DFT results

At the transition-state theory on rev-vdW-DF2//r2SCAN+rVV10 (no better than guessing on published processes) level, the initial uptake of (cyclopentadienyl)trimethoxohafnium after the inhibitor acetic acid (100 Pa; a layer with a one-molecule gap in each cell wherever it stays) on bare W(110) versus amorphous Si3N4 with 4.3 NH2 and 4.3 NH per nm² (precursor at 10 Pa) (remark: this method missed its lab check on sticking probabilities; first steps on ideal surfaces, not a film's selectivity; one patch of a glass that a learned potential made; the slab has a lower form; this approach missed its lab check on selectivity; uptake on Si3N4 may be too low; uptake on W(110) may be too low) shows a log10 of the uptake rate on W(110) over that on Si3N4 (150 °C) of -14.8, a log10 of the uptake rate on W(110) over that on Si3N4 (250 °C) of -12.1 and a log10 of the uptake rate on W(110) over that on Si3N4 (350 °C) of -10.3.
According to r2SCAN+rVV10//rev-vdW-DF2, the decomposition of chemisorbed or physisorbed CH2CCHC to surface-bound CHCCHC and H on Al/Ir-terminated IrAl(110) (remark: the same calculation in rev-vdW-DF2 missed its lab check) has an activation barrier from the adsorbed reactant of 0.66 eV.
At the r2SCAN+rVV10 level, tetragonal (P42/nmc) HfO2 with Ba on 3.12% of the cation sites and compensating vacancies on 1.56% of the O sites (clamped to the polar phase's (111) plane at -3% biaxial strain, in its own lowest orientation, one quasi-random Hf31BaO63 cell) (remark: the tetragonal cell is distorted, and is tetragonal only on average) shows a volume per cation site of 32.86 Å³ and a mean in-plane stress (positive if tensile) of -7.5 GPa.
According to r2SCAN meta-GGA, the hydrogen–titanium complex (H_i–Ti_Si) in β-trisilicon tetranitride (charge -1, Cs symmetry, local vibrational mode: the 4th highest of 8, mostly of atoms other than the defect's H) (remark: may lie within the host's longitudinal optical band) has a harmonic wavenumber of 1187 cm-1.
At the harmonic transition-state theory on RPBE//rev-vdW-DF2 level, the reaction SiCH2CHCH2* → CH2CHCH2* + Si* on Si-terminated PtSi(011) (axes b < a < c) shows a log10 of the forward rate constant in s⁻¹ (200 °C) of 7.3, a log10 of the forward rate constant in s⁻¹ (300 °C) of 8.5, a log10 of the forward rate constant in s⁻¹ (400 °C) of 9.3 and a log10 of the backward rate constant in s⁻¹ (300 °C, per site at unit coverages) of 10.0.
At the r2SCAN meta-GGA level, the Si vacancy on Nb/Si-terminated C40 NbSi2(11-20) (ideal cut, lowest-energy termination) (remark: not checked against measurements; its lowest form is Si vacancy plus Si on Nb's site plus Nb on Si's site; this ideal face wouldn't be stable in equilibrium) shows an effective formation energy (against the bulk, stoichiometric crystal at 300 °C) of 1.18 eV.
At the transition-state theory on optB88-vdW//r2SCAN+rVV10 level, the reaction [C6H6N]* + Hf(OiPr)4 → OiPr* + [C6H6N]Hf(OiPr)3 (Hf(OiPr)4 = tetraisopropoxohafnium) at a full inhibitor layer of aniline (bound by aniline → C6H6N* + ½ H2; 5.4 per nm²) on pristine Cu(111) (surface cell area 1.48 nm², p = 10 Pa) (remark: not checked against measurements; a surface atom is drawn up, over an unknown barrier; an inhibitor lifts off the surface, over an unknown barrier; an unconfirmed saddle; with estimated vibrations) shows a log10 of the net rate per site in s⁻¹, ignoring competing reactions (150 °C) of -17.9, a log10 of the net rate per site in s⁻¹, ignoring competing reactions (250 °C) of -17.7 and a log10 of the net rate per site in s⁻¹, ignoring competing reactions (350 °C) of -15.0.
At the transition-state theory with Eckart tunneling on ωB97M-V//ωB97X-D3(BJ) level, the gas-phase protolysis Pt(MeCp)(CH3)3 + CH3CH(CH3)OH → Pt(CH3CH(CH3)O)(MeCp)(CH3)2 + CH4 (remark: this method missed its lab check on rates) shows a log10 of the rate constant in cm³ molecule⁻¹ s⁻¹ (100 °C, high-pressure limit) of -41.4, a log10 of the rate constant in cm³ molecule⁻¹ s⁻¹ (200 °C, high-pressure limit) of -36.2, a log10 of the rate constant in cm³ molecule⁻¹ s⁻¹ (300 °C, high-pressure limit) of -32.7 and a log10 of the rate constant in cm³ molecule⁻¹ s⁻¹ (400 °C, high-pressure limit) of -30.3.
At the HSE06 on r2SCAN geometries level, an O atom (bonded to 1 In, 1 Ga and 1 Zn; 2.74 Å from the defect) at an O vacancy holding one H (charge +1; as H on metal; the missing O was bonded to 2 In and 1 Ga; nearest metals In at 2.1 Å, In at 2.1 Å, Ga at 2.8 Å, Zn at 3.7 Å and Ga at 3.9 Å) in amorphous In-Ga-Zn oxide (In:Ga:Zn = 2:1:1) (remark: such values missed their lab check; a learned potential made the glass; includes a lasting rearrangement of the glass) shows a quadrupole coupling C_Q of ¹⁷O of 5.38 MHz.
According to r2SCAN-D4/SMD//B3LYP-D4, the acid hydrolysis of the Si-O bond in Si(OCH3)2(CH2CH2CH3)-OCH3 by aqueous H3O⁺ (associative pathway, 3 additional explicit waters, etchant concentration 1 mol/L) (remark: this method missed its lab check; probably too high, as the hydronium must stay beside the bond) has a Gibbs energy of the reactant complex relative to the separated reactants (25 °C) of 15.5 kJ/mol, a Gibbs energy of the first transition state relative to the separated reactants (Si-O forms, 25 °C) of 88.2 kJ/mol, a Gibbs energy of the intermediate relative to the separated reactants (adduct, 25 °C) of 74.0 kJ/mol, a Gibbs energy of the second transition state relative to the separated reactants (Si-O breaks and H transfer, 25 °C) of 77.0 kJ/mol and a Gibbs energy of the product complex relative to the separated reactants (25 °C) of 18.6 kJ/mol.
According to r2SCAN+rVV10 on rescaled r2SCAN geometries, O trapped at a vacancy of Ti in TiSi2 (Fddd) (O next to 2 Si) (remark: not checked against measurements) has a binding energy of interstitial O to the vacancy (positive if they attract, without zero-point energy) of 1.62 eV and a binding energy of interstitial O to the vacancy (positive if they attract, with zero-point energy from r2SCAN) of 1.63 eV.
At the transition-state theory on rev-vdW-DF2//r2SCAN+rVV10 level, (cyclopentadienyl)trimethoxohafnium adsorbed on a full inhibitor layer of (dimethylamino)trimethylsilane (bound by SiMe3(NMe2) → SiC5H14N* + ½ H2; 1.9 per nm²), less one molecule per cell, on bare Ru(0001) (1.57 nm² cell, gas at 10 Pa) (remark: not checked against measurements; with estimated vibrations) shows a log10 of the equilibrium fractional coverage by the intact molecule, ignoring reactions (250 °C) of -0.5.
According to r2SCAN ΔSCF on r2SCAN+rVV10 geometries, a C atom (in C9H22N3, which has no bond to the surface; bonded to 3 N) of reacted N,N'-diisopropyl-N'',N''-dimethylguanidine (turned into C9H22N3 (with H from the slab, with no bond to the surface)) on (101) surface of α-cristobalite SiO2 with a single-silanol density of 4.9 nm⁻² (θ = 0.61 nm⁻²) (remark: not checked against measurements; other products may be lower) has a core-level C 1s binding-energy shift (relative to C bonded to 3 N in gaseous Hguan) of 1.86 eV, an initial-state part of the C 1s shift (relative to C bonded to 3 N in gaseous Hguan) of 2.47 eV and a final-state (screening) part of the C 1s shift (relative to C bonded to 3 N in gaseous Hguan) of -0.61 eV.
At the B2GP-PLYP-D3(BJ)//ωB97X-D3(BJ) level, the gas-phase dissociative ionization e⁻ + RuEt(CO)2 → RuEt(CO)⁺ (rearranged) + CO + 2 e⁻ (remark: not checked against measurements; a ground state's spin is unsure) shows a thermochemical threshold energy at 0 K of 8.94 eV.
According to HSE06 at r2SCAN's lattice, the silicon–carbon complex (Si_Hf–C_O) in m-hafnium(IV) oxide (q = -2, 4-coordinate O site, point group C1) has a mean distance from Si to 2 O neighbours (for the defect's Si) of 1.680 Å and a bond length C-Si (at the defect) of 1.838 Å.
At the PBEsol ΔSCF on r2SCAN+rVV10 geometries level, an In atom (bonded to 3 Cl, and to Ni of the surface) of intact adsorbed InCl3 on bare NiAl(110) (coverage 1.08 per nm²) (remark: its lab check passed, but had no case like this; its calibration, in a metal, may not carry over) shows a core-level In 3d5/2 binding energy (from the Fermi level, calibrated to one measured line) of 444.37 eV.
At the r2SCAN meta-GGA level, Ge-substituted Pbca Hf0.5Zr0.5O2 (antipolar orthorhombic), Ge/(all cations) = 6.25% (polar-phase (001) in-plane lattice, ε∥ = +1%, this phase in its lowest-energy epitaxial orientation, single quasirandom Hf15Zr15Ge2O64 supercell) (remark: not checked against measurements) shows a shortest edge of the pseudocubic cell of 4.962 Å, a middle edge of the pseudocubic cell of 5.079 Å and a longest edge of the pseudocubic cell of 5.355 Å.
According to vdW-DF2, tBuNH2 adsorbed on bare Rh(111) (not dissociated, surface concentration 1.01E14 cm-2) (remark: the same calculation in r2SCAN+rVV10 missed its lab check) has an adsorption energy (negative if bound) of -1.09 eV.
At the ωB97M-V//ωB97X-D3(BJ) level, gaseous InO⁻ (anion of: indium monoxide) shows a ground-state spin multiplicity of 1.
At the r2SCAN+rVV10 level, complex of C_S and an adjacent in-plane V_S in a free-standing 2H-phase WS2 monolayer (remark: a lower bound, as the guest's own compounds aren't counted; not checked against measurements) shows a formation energy when neutral (W-rich, with C from graphite) of 4.40 eV and a formation energy when neutral (S-rich, with C from graphite) of 6.95 eV.
At the r2SCAN+rVV10//rev-vdW-DF2 level, the reaction SiHCl* → SiH* + Cl* on Si-terminated hexagonal MoSi2(10-11) (remark: the same calculation in rev-vdW-DF2 missed its lab check; the saddle has no imaginary mode on a rigid slab; the surface itself rearranges) shows an activation barrier from the adsorbed reactant of 0.14 eV.
At the r2SCAN meta-GGA level, interstitial F in NiSi (Pnma) (most stable site, F next to 1 Si and 2 Ni, host Si displaced off the lattice sites, F taken from HF with release of H2) (remark: not checked against measurements) shows a solution energy (without zero-point energy) of 3.37 eV and a solution energy (with zero-point energy) of 3.32 eV.
At the r2SCAN meta-GGA level, interstitial nitrogen (N_i) in tetragonal barium metatitanate (remark: the perfect host is probably unstable at 0 K) shows a distance from the N atom to its nearest neighbour, O (charge +3) of 1.28 Å, a distance from the N atom to its nearest neighbour, O (charge +2) of 1.37 Å, a distance from the N atom to its nearest neighbour, O (charge 0) of 1.31 Å and a distance from the N atom to its nearest neighbour, O (charge -1) of 1.40 Å.
At the PBEsol on r2SCAN+rVV10 geometries level, ferroelectric t-PbTiO3(001) (P4mm) between (001)-oriented vanadium plates with no voltage across them (16 cation planes thick, ending in TiO2 below and PbO above, bcc V strained to fit the film, abrupt single-domain model, at the top electrode) (remark: the same calculation in r2SCAN+rVV10 missed its lab check; the electrode is strained by up to 7.9%; carriers spilled into the film in r2SCAN+rVV10, so barriers and fields reflect a pinned band edge, not the interface; sensitive to the k-mesh; includes any change in the interface's bonding) shows a change in the electron barrier on polarization switching (pointing away from the electrode minus toward it) of -0.02 eV.
At the rev-vdW-DF2//r2SCAN+rVV10 level, the reaction H(g) → H(surface) on initially bare amorphous-phase InGaZnO4 after a surface uptake of 12.0 × 10¹⁴ H atoms/cm² (surface area of 1.16 nm² per cell) (remark: not checked against measurements; a rebuilt layer, which a real surface needn't reach; one patch of a glass that a learned potential made) shows a mean reaction energy (from zero up to this coverage) of -2.80 eV.
At the r2SCAN on r2SCAN+rVV10 geometries level, a free-standing (001) film of 6 cation layers cut from polar orthorhombic (Pca21) ZrO2 (polar axis c, with 2 HCl taken up on each face per 27 Å² cell, faces named by its polarization as cut) (remark: not checked against measurements; the film left that phase as it relaxed, and what it became depends on the search) shows an excess energy per surface area (mean of both faces, relative to the crystal and free HCl at 0 K) of -0.195 J/m² and an energy relative to the bulk monoclinic (P21/c) phase and free HCl at 0 K of -4.2 meV per cation.
According to HSE06 hybrid DFT, an O vacancy near the interface of Al2O3 on GaN(0001) (3.8 Å into the amorphous Al2O3 from interface 2, the N face, (000-1), of GaN against Al2O3, at a site bonded to 4 Al) (remark: one site in one model; a metastable level; the glass itself may hold the carrier; this method missed its lab check; includes rebonding) has a vertical level above valence band of GaN (charge 0 to +1) of 1.55 eV, a relaxation energy after the vertical transition (charge 0 to +1) of 1.61 eV and a mass-weighted displacement ΔQ between the charge states (+1/0) of 4.1 amu^½ Å.
According to DFT (PBEsol), oxygen-deficient Al-doped rutile TiO2 (2 Ti-site Al and 1 O vacancy in 8 f.u.) (lowest arrangement found, (110) film strained 50% of the way to the lattice of MoO2, space group Cm) (remark: not checked against measurements) has a lowest zone-center optical phonon (23-atom cell, no LO-TO splitting) of 64 cm-1 and a highest zone-center optical phonon (23-atom cell, no LO-TO splitting) of 861 cm-1.
At the LAK on r2SCAN geometries level, ZnO:Hf (P6₃mc) with [Hf] = 5.9×10²⁰ cm⁻³ (1.39% of Zn sites) (periodic neutral impurities, r2SCAN lattice of the undoped host, spin-orbit coupling neglected) (remark: the same calculation in HSE06 missed its lab check) shows a Fermi level above the valence band edge of 2.619 eV, a rise of the absorption edge of 1.294 eV, an optical effective mass of the electrons of 0.472 m_e and a unscreened plasma energy of 1.85 eV.
At the TASK on r2SCAN geometries level, bulk InAs (F-43m) in which 1.56% of the arsenic sites are occupied by silicon (impurity density 2.8×10²⁰ cm⁻³) (periodic dopant array, charge state q = 0, cell fixed to the undoped r2SCAN+rVV10 lattice, no SOC) (remark: not checked against measurements) shows a Fermi level below the valence band edge (undoped host with as many holes in rigid bands) of 0.119 eV and a density of states at the Fermi level (undoped host with as many holes in rigid bands) of 3.6e+21 per eV per cm³.
At the r2SCAN+rVV10 level, Ce-substituted Pbca HfO2 (antipolar orthorhombic), Ce/(all cations) = 3.12% (relaxed lattice parameters and positions (zero stress), one Hf31CeO64 SQS, no configurational averaging) shows a shortest edge of the pseudocubic cell of 5.007 Å, a middle edge of the pseudocubic cell of 5.061 Å and a longest edge of the pseudocubic cell of 5.229 Å.
According to r2SCAN ΔSCF on HSE06 geometries, a Si atom (bonded to 1 O at 1.67 Å and 2 Si at 2.39 to 2.40 Å; 1.4 Å from the defect's centre; 0.6 Å into the Si0.75Ge0.25 from the interface) at an O vacancy (charge 0; 0.2 Å into the Si0.75Ge0.25 from the interface) in a stack of Si0.75Ge0.25(001)/SiO2 heterostructure with the Si0.75Ge0.25 epitaxially strained to Si (remark: atoms' shifts narrowly missed their lab check; one small model of the interface; the alloy is an ordered stand-in; the frozen core made Si's shifts 12% too large in test molecules) has a core-level Si 2p binding-energy shift (relative to the mean line inside the Si0.75Ge0.25 without the defect) of 1.31 eV.